Calculated properties

| formula | space group | method | theoretical bandgap energy [eV] |
|---|---|---|---|
| LaCN2Cl | P21/m | r2SCAN | 3.73 |